Formula; Symmetry; System; Theory; Remark; Number of unpaired non-4f electrons (q = +1); Number of unpaired non-4f electrons (q = 0); Number of unpaired non-4f electrons (q = -1)
3C-SiC; F-43m; Er on Si's site; DFT (r2SCAN); the spin is unsure; 2; 1; 0.0